Task: estimate the GFN1-xTB (tight binding) result for Al4Ga2PAs5 (space group Cm).
Answer: Debye temperature from elastic constants 324.9 K

Q: What does PET-OMAD-S (machine-learned potential) give for Ga2AlBN4 (space group Cm)?
A: The Debye temperature from elastic constants is 572.1 K.